The band of the rock of GeH3 bonded to Ge (2 modes per cell) at the reacting site after the step GeH4(g) → GeH3* + H* (at neighbouring atoms of two dimers in one row (bare Ge and bare Ge)) on clean Si(001)-2×1 (2.4 nm² cell) was studied in r2SCAN+rVV10 (remark: the product may have lower forms), where its ω_harm (lowest mode of the band) equals 456 cm^-1 and its max. harmonic freq. in the band equals 463 cm^-1.
Within r2SCAN+rVV10, the band of the Ge-H stretch of GeH bonded to three Ge (4 modes per cell) on Ge(100)-(2×1), with one SH and one H on each dimer, and every SH on the same side of the row (1.3 nm² cell) is found to have an ω_harm (lowest mode of the band) of 2056 cm^-1 and a max. harmonic freq. in the band of 2080 cm^-1.